DFT results

r2SCAN+rVV10 run on LiF(100), ligand transfer F* + SiCl(CH3)3 → Cl* + SiF(CH3)3, which hands Cl to a top Li atom (originally bonded to 5 F), 1.18 nm² cell (remark: the product has a lower form) finished: length of the new Cl-Li bond in the product = 2.28 Å